Relaxed structures from a DFT study of Si on In's site at the perfect screw dislocation in InP (F-43m)

They can include metastable forms and reference structures, such as a clean host or a free molecule. Learned potentials proposed many of the starting structures, and made any amorphous part.

The defect in the dipole's cell (In287P288Si, charge -1), relaxed in r2SCAN:
576
Lattice="22.1075 -20.4519 2.0873 21.4886 20.4519 -2.0897 0 0 16.707" pbc="T T T"
In 31.324 10.627 -1.005
P 14.397 9.729 -0.817
P 28.904 9.816 -0.776
In 14.391 7.175 -0.715
P 26.496 6.428 -0.59
P 21.649 9.804 -0.571
In 16.805 10.593 -0.647
In 24.058 10.677 -0.607
P 16.808 13.146 -0.619
In 26.463 14.108 -0.631
P 19.251 6.374 -0.549
In 21.658 7.248 -0.522
P 24.053 13.236 -0.537
In 19.209 14.025 -0.513
In 19.281 3.822 -0.387
P 19.191 16.577 -0.352
In 21.584 17.465 -0.321
In 35.126 0.28 0.03
In 42.358 0.416 0.031
P 21.49 20.011 -0.016
In 6.019 0.499 0.112
P 26.753 -3.796 0.386
In 14.701 -3.08 0.413
P 5.916 3.039 0.419
In 29.164 -2.909 0.458
In 37.421 3.753 0.485
In 31.322 0.471 0.61
P 12.349 -4.053 0.743
P 35.045 2.828 0.71
In 8.325 3.855 0.678
P 31.639 -7.194 0.827
In 12.286 -6.573 0.828
P 8.329 6.422 0.777
In 32.556 7.2 0.938
P 10.751 9.787 0.999
P 32.551 9.769 1.048
In 10.747 7.222 1.12
P 9.84 -7.261 1.196
In 34.042 -6.346 1.2
P 34.013 -3.77 1.236
In 13.175 10.598 1.234
P 30.123 6.458 1.305
In 27.694 10.696 1.331
P 13.23 2.888 1.374
In 30.126 3.915 1.368
P 15.617 6.334 1.407
P 27.698 13.261 1.42
P 11.151 -0.616 1.522
In 18.026 7.201 1.524
In 25.279 7.282 1.497
P 18.023 9.757 1.457
P 25.278 9.841 1.47
In 20.429 10.631 1.519
In 15.592 13.99 1.461
P 4.946 -3.784 1.648
In 36.437 -3.049 1.639
In 7.343 -2.878 1.57
In 15.628 3.777 1.576
P 22.872 6.406 1.574
P 20.423 13.186 1.572
In 22.827 14.064 1.571
P 20.492 2.964 1.733
P 27.723 3.046 1.659
In 22.891 3.85 1.726
P 22.797 16.617 1.747
In 13.461 0.38 2.002
In 20.597 0.419 2.05
In 27.729 0.496 1.993
P 18.204 -0.47 2.106
P 36.35 -0.512 2.11
P 25.366 -0.404 2.09
In 38.745 0.384 2.136
In 2.378 0.456 2.09
P 7.238 -0.356 2.177
P 20.803 -17.486 2.417
In 23.202 -16.599 2.421
P 23.116 -3.829 2.384
In 18.286 -3.02 2.38
In 25.521 -2.944 2.429
P 15.886 -3.9 2.527
P 38.667 2.926 2.536
In 4.716 3.88 2.525
P 23.182 -14.042 2.57
In 18.329 -13.259 2.621
In 25.589 -13.17 2.645
In 20.739 -9.822 2.617
P 20.736 -7.263 2.558
In 23.144 -6.384 2.56
P 15.922 -14.134 2.736
P 18.33 -10.698 2.677
P 25.592 -10.608 2.667
P 28.007 -7.166 2.703
In 15.894 -6.457 2.669
P 30.441 -3.739 2.655
In 11.039 -3.023 2.701
In 28 -9.726 2.803
P 9.552 3.124 2.838
In 13.484 -9.873 2.898
P 13.49 -7.315 2.93
In 30.43 -6.316 2.872
In 33.783 3.708 2.853
P 33.745 6.288 2.986
In 9.485 0.589 3.09
In 31.332 10.662 3.168
P 35.291 -7.301 3.27
In 8.629 -6.336 3.326
P 11.984 6.347 3.26
In 32.821 -2.972 3.365
Si 31.18 0.64 3.377
In 11.988 3.776 3.387
In 28.893 7.304 3.4
P 14.39 9.751 3.36
P 28.905 9.859 3.404
P 8.666 -3.76 3.522
P 31.314 2.923 3.477
In 14.397 7.192 3.464
In 16.804 10.598 3.533
In 26.462 14.096 3.54
P 19.242 6.355 3.632
P 26.484 6.45 3.588
P 21.647 9.793 3.608
In 24.055 10.669 3.572
P 16.803 13.153 3.562
P 24.052 13.226 3.64
P 37.699 -3.913 3.693
P 16.852 2.917 3.716
In 26.493 3.897 3.723
In 21.649 7.236 3.656
In 19.207 14.027 3.667
In 40.089 -3.025 3.84
In 3.707 -2.949 3.784
P 24.099 3.01 3.835
In 19.261 3.798 3.796
P 19.184 16.58 3.834
In 21.578 17.469 3.864
P 29.16 -0.238 4.069
In 16.898 0.38 4.132
In 24.167 0.465 4.141
P 14.459 -0.49 4.249
P 40.023 -0.479 4.158
P 3.535 -0.415 4.17
P 21.797 -0.446 4.155
In 35.208 0.412 4.242
In 42.403 0.416 4.191
P 21.477 20.013 4.186
In 5.907 0.457 4.253
In 21.896 -2.992 4.45
P 24.424 -17.449 4.49
In 19.579 -16.646 4.535
P 19.497 -3.88 4.478
In 19.518 -6.435 4.643
P 26.786 -3.729 4.565
In 14.637 -3.037 4.588
P 32.791 -0.511 4.561
P 5.942 3.02 4.599
P 19.559 -14.086 4.692
P 26.803 -14.016 4.738
In 21.965 -13.205 4.666
P 21.966 -10.643 4.707
In 24.377 -9.761 4.742
P 17.113 -7.315 4.742
P 24.382 -7.197 4.667
In 29.208 -2.841 4.651
In 37.428 3.772 4.67
In 17.108 -9.875 4.779
In 26.795 -6.304 4.759
In 14.685 -13.32 4.857
In 29.211 -13.16 4.92
P 14.701 -10.756 4.943
P 29.213 -10.604 4.907
P 12.196 -3.782 4.892
P 35.018 2.906 4.899
In 8.325 3.966 4.899
P 31.639 -7.232 5.005
In 12.233 -6.377 4.996
P 8.316 6.499 4.968
In 31.636 -9.792 5.133
In 32.537 7.206 5.116
P 10.753 9.793 5.178
P 32.544 9.773 5.214
In 34.079 -6.5 5.344
In 10.755 7.233 5.295
P 9.835 -7.22 5.375
P 34.124 -3.965 5.36
P 30.116 6.415 5.442
In 13.175 10.602 5.428
In 27.681 10.703 5.514
P 13.214 2.827 5.588
In 30.093 3.856 5.581
P 15.608 6.315 5.586
P 18.02 9.751 5.634
P 27.68 13.258 5.606
In 15.585 13.996 5.644
In 7.367 -2.923 5.723
In 18.02 7.191 5.703
In 25.271 7.28 5.685
P 25.272 9.837 5.653
In 20.429 10.628 5.697
P 20.427 13.186 5.749
In 22.833 14.066 5.747
P 4.955 -3.801 5.82
In 36.494 -3.069 5.785
P 27.685 3.051 5.826
In 15.615 3.75 5.768
P 22.866 6.408 5.756
P 20.492 2.963 5.911
In 22.89 3.854 5.91
P 22.81 16.622 5.921
In 9.462 0.553 6.044
In 27.808 0.519 6.145
P 18.193 -0.483 6.206
P 36.492 -0.536 6.202
P 25.412 -0.39 6.222
In 20.575 0.416 6.198
P 7.122 -0.415 6.305
In 38.846 0.381 6.283
In 2.376 0.454 6.309
In 13.359 0.345 6.437
In 18.27 -3.028 6.54
P 20.809 -17.489 6.595
In 23.205 -16.605 6.595
P 23.119 -3.825 6.564
In 25.52 -2.929 6.614
P 23.185 -14.048 6.745
P 20.737 -7.26 6.74
In 23.146 -6.381 6.739
P 15.874 -3.914 6.659
P 38.673 2.914 6.704
In 4.712 3.877 6.678
In 18.331 -13.253 6.797
In 25.59 -13.172 6.822
P 25.586 -10.614 6.842
In 20.74 -9.819 6.796
In 15.89 -6.469 6.828
P 30.41 -3.785 6.821
P 15.922 -14.12 6.924
P 18.331 -10.693 6.861
P 27.993 -7.193 6.875
P 32.866 -0.53 6.883
In 13.478 -9.875 7.033
In 27.999 -9.753 6.973
P 13.478 -7.314 7.025
In 30.412 -6.349 7.042
P 9.542 2.99 6.968
In 11.045 -3.13 7.134
In 33.722 3.79 7.081
P 33.763 6.357 7.164
In 32.836 -3.064 7.334
In 31.323 10.637 7.349
P 11.968 6.345 7.435
P 35.283 -7.299 7.483
In 8.609 -6.355 7.519
In 11.941 3.78 7.54
P 14.391 9.736 7.539
P 11.153 -0.613 7.615
P 31.313 3.042 7.626
In 14.39 7.18 7.64
In 28.896 7.286 7.55
P 28.898 9.841 7.569
P 8.617 -3.795 7.737
In 16.801 10.596 7.709
P 16.8 13.151 7.738
In 26.465 14.105 7.729
P 19.253 6.373 7.813
P 26.488 6.435 7.764
In 21.66 7.246 7.843
P 21.651 9.803 7.79
In 24.06 10.677 7.755
P 24.054 13.235 7.823
In 19.204 14.025 7.841
P 37.681 -3.907 7.888
P 16.887 2.931 7.901
In 26.498 3.881 7.933
In 40.072 -3.026 8.024
In 3.722 -2.94 7.956
P 24.099 3.002 8.014
In 19.285 3.821 7.977
P 19.184 16.577 8.007
In 21.579 17.462 8.035
In 35.087 0.341 8.189
P 21.774 -0.437 8.321
P 28.879 -0.425 8.264
In 17.107 0.404 8.312
In 24.171 0.453 8.283
P 21.481 20.007 8.342
P 14.774 -0.535 8.403
P 39.975 -0.485 8.375
P 3.625 -0.401 8.354
In 42.357 0.411 8.387
In 6.023 0.498 8.469
In 31.204 0.596 8.47
In 21.886 -2.983 8.624
P 24.418 -17.448 8.672
In 19.58 -16.646 8.711
P 19.482 -3.866 8.651
P 26.735 -3.805 8.738
In 21.961 -13.216 8.84
P 24.358 -7.229 8.845
In 19.511 -6.423 8.819
In 14.703 -3.077 8.768
In 29.149 -2.937 8.84
P 5.918 3.037 8.775
In 37.393 3.736 8.831
P 19.556 -14.09 8.866
P 26.803 -14.018 8.917
P 21.957 -10.658 8.883
In 24.365 -9.785 8.921
P 17.102 -7.293 8.921
In 26.768 -6.356 8.938
In 14.694 -13.264 9.04
In 17.106 -9.854 8.959
P 34.989 2.83 9.028
In 8.325 3.854 9.033
In 29.206 -13.144 9.129
P 14.689 -10.697 9.119
P 29.211 -10.591 9.096
P 12.351 -4.05 9.096
P 8.329 6.421 9.133
P 31.63 -7.225 9.182
In 12.288 -6.57 9.181
In 31.639 -9.785 9.315
In 32.555 7.226 9.31
P 10.748 9.787 9.358
P 32.553 9.79 9.403
P 9.841 -7.253 9.548
In 34.039 -6.396 9.516
P 34.042 -3.832 9.496
In 10.746 7.224 9.477
P 30.112 6.505 9.632
In 13.167 10.617 9.587
P 13.231 2.891 9.731
In 30.121 3.974 9.727
In 27.701 10.689 9.697
P 15.615 6.342 9.764
P 18.018 9.762 9.814
P 25.283 9.838 9.83
P 27.702 13.255 9.779
In 15.569 14.017 9.806
In 7.345 -2.879 9.927
P 11.153 -0.615 9.878
In 15.628 3.783 9.933
P 22.881 6.402 9.936
In 18.025 7.206 9.881
In 25.289 7.28 9.864
In 20.426 10.635 9.876
P 20.416 13.19 9.929
In 22.822 14.064 9.928
P 4.948 -3.787 10.008
In 36.441 -3.016 9.955
P 27.738 3.017 9.995
P 20.502 2.963 10.096
In 22.904 3.845 10.099
P 22.791 16.617 10.105
In 27.701 0.45 10.34
P 36.237 -0.492 10.353
P 25.327 -0.421 10.413
In 13.463 0.383 10.358
In 20.612 0.418 10.421
In 2.371 0.452 10.447
P 18.215 -0.467 10.467
P 7.24 -0.357 10.534
In 38.66 0.37 10.45
P 23.105 -3.839 10.736
In 18.289 -3.018 10.737
P 20.797 -17.492 10.776
In 23.197 -16.605 10.777
In 25.512 -2.956 10.791
P 23.175 -14.05 10.925
P 20.728 -7.271 10.911
In 23.135 -6.392 10.915
P 15.889 -3.896 10.882
P 38.629 2.911 10.885
In 4.713 3.877 10.88
In 18.322 -13.27 10.973
In 25.582 -13.18 10.999
P 18.326 -10.707 11.03
P 25.583 -10.621 11.021
In 20.734 -9.83 10.971
In 15.898 -6.452 11.024
P 30.448 -3.783 10.981
P 15.912 -14.146 11.086
P 27.995 -7.191 11.056
In 11.041 -3.022 11.056
In 27.991 -9.743 11.157
In 30.415 -6.331 11.225
P 9.552 3.126 11.193
In 33.774 3.754 11.244
In 13.489 -9.862 11.256
P 13.493 -7.306 11.285
In 31.346 0.56 11.325
P 33.782 6.33 11.338
In 9.487 0.59 11.446
In 31.336 10.659 11.533
P 35.269 -7.281 11.629
In 32.872 -2.958 11.58
P 11.983 6.352 11.617
In 8.632 -6.338 11.683
In 11.987 3.781 11.742
P 14.379 9.77 11.719
P 31.346 3.086 11.758
In 14.392 7.209 11.818
In 28.918 7.278 11.78
P 28.914 9.841 11.768
P 8.668 -3.761 11.878
P 26.504 6.431 11.945
In 16.794 10.616 11.884
In 24.057 10.668 11.928
P 16.784 13.172 11.91
In 26.463 14.09 11.897
P 37.664 -3.885 12.039
P 19.245 6.356 11.986
In 21.653 7.236 12.012
P 21.648 9.794 11.962
P 24.052 13.225 11.994
In 19.191 14.04 12.019
In 3.702 -2.952 12.141
P 16.855 2.919 12.07
In 26.541 3.872 12.08
In 40.059 -3.015 12.188
P 24.135 3 12.197
In 19.265 3.798 12.153
P 19.162 16.594 12.185
In 21.561 17.473 12.216
P 29.072 -0.334 12.373
P 39.968 -0.469 12.483
P 3.532 -0.417 12.524
P 21.834 -0.441 12.522
In 16.905 0.382 12.49
In 42.359 0.414 12.532
In 24.222 0.452 12.516
P 21.456 20.019 12.525
P 14.464 -0.488 12.604
In 35.084 0.273 12.615
In 5.904 0.456 12.608
P 24.421 -17.453 12.845
P 19.504 -3.876 12.833
In 21.904 -2.99 12.807
P 32.816 -0.775 12.774
In 19.547 -16.661 12.887
P 26.778 -3.772 12.909
In 14.639 -3.035 12.944
P 19.545 -14.099 13.046
In 21.952 -13.217 13.02
P 24.366 -7.217 13.02
In 19.523 -6.43 12.998
In 29.201 -2.852 12.964
P 5.942 3.019 12.953
In 37.378 3.735 13.033
P 26.801 -14.019 13.093
P 21.955 -10.656 13.061
In 17.119 -9.866 13.134
In 24.365 -9.777 13.097
P 17.119 -7.308 13.097
In 26.778 -6.328 13.111
In 14.707 -13.296 13.215
P 12.199 -3.781 13.247
P 34.992 2.826 13.246
In 29.209 -13.16 13.275
P 14.715 -10.737 13.297
P 29.212 -10.606 13.261
In 8.324 3.968 13.254
P 8.315 6.502 13.323
P 31.641 -7.224 13.361
In 12.235 -6.377 13.352
In 31.631 -9.778 13.49
In 32.553 7.186 13.482
P 10.751 9.804 13.535
P 32.55 9.76 13.575
P 9.837 -7.222 13.733
In 34.079 -6.463 13.73
P 34.092 -3.953 13.722
In 10.753 7.243 13.65
P 30.143 6.368 13.824
In 13.17 10.62 13.796
P 13.212 2.827 13.94
P 15.607 6.318 13.934
In 27.689 10.688 13.874
In 30.178 3.78 13.972
In 25.283 7.27 14.034
P 18.017 9.756 13.979
P 25.276 9.829 14.005
In 20.425 10.634 14.046
P 27.682 13.246 13.961
In 15.577 14.007 14.005
In 7.366 -2.925 14.076
In 15.612 3.752 14.117
P 22.874 6.402 14.107
In 18.017 7.197 14.051
P 20.422 13.192 14.094
In 22.829 14.07 14.097
P 4.955 -3.806 14.174
In 36.448 -3.05 14.151
P 27.741 3.03 14.188
P 20.503 2.962 14.263
In 22.906 3.847 14.258
P 22.806 16.626 14.267
In 9.46 0.553 14.398
In 27.922 0.492 14.487
P 18.208 -0.482 14.561
P 36.464 -0.528 14.605
P 25.49 -0.389 14.609
In 20.595 0.414 14.556
In 38.805 0.367 14.636
P 7.121 -0.417 14.659
In 2.361 0.455 14.656
In 13.356 0.344 14.789
P 20.793 -17.491 14.943
In 23.192 -16.608 14.945
P 23.13 -3.824 14.919
In 18.275 -3.027 14.895
P 15.878 -3.913 15.014
In 25.54 -2.935 14.955
In 4.71 3.88 15.03
P 23.181 -14.05 15.098
P 20.737 -7.262 15.095
In 23.147 -6.382 15.092
P 38.667 2.909 15.058
In 18.32 -13.266 15.155
In 25.588 -13.171 15.175
P 18.329 -10.702 15.215
P 25.589 -10.613 15.195
In 20.737 -9.823 15.152
P 28.007 -7.184 15.225
In 15.892 -6.469 15.183
P 30.443 -3.74 15.16
P 15.915 -14.145 15.279
In 28.003 -9.743 15.326
P 9.541 2.989 15.322
In 13.481 -9.877 15.391
P 13.48 -7.316 15.381
In 30.423 -6.296 15.385
In 11.044 -3.132 15.488
In 33.729 3.695 15.45
P 33.766 6.293 15.522
In 32.871 -2.917 15.709
P 32.966 -0.404 15.713
P 11.969 6.345 15.786
P 35.273 -7.281 15.87
In 8.609 -6.359 15.874
In 11.939 3.78 15.892
In 28.916 7.253 15.914
P 11.151 -0.615 15.967
P 8.616 -3.799 16.091
P 31.345 2.891 16.077
P 16.885 2.93 16.247
P 37.663 -3.898 16.252
In 3.719 -2.937 16.305
In 26.515 3.872 16.265
In 40.054 -3.019 16.387
P 24.113 2.998 16.367
In 24.211 0.449 16.642
P 39.977 -0.476 16.728
P 3.619 -0.397 16.699
P 21.803 -0.433 16.682
P 28.986 -0.385 16.711
In 17.102 0.402 16.657
P 14.771 -0.538 16.753
P 24.415 -17.446 17.02
P 19.488 -3.865 17.005
In 21.894 -2.982 16.975
In 19.568 -16.647 17.063
P 19.556 -14.09 17.222
In 21.961 -13.213 17.193
P 21.961 -10.655 17.237
P 24.366 -7.223 17.198
In 19.512 -6.424 17.173
P 26.806 -14.013 17.27
In 17.102 -9.861 17.311
In 24.369 -9.779 17.273
P 17.103 -7.298 17.276
In 26.777 -6.348 17.281
In 14.683 -13.286 17.391
In 29.207 -13.134 17.483
P 14.687 -10.713 17.473
P 29.216 -10.579 17.45
In 31.642 -9.76 17.668
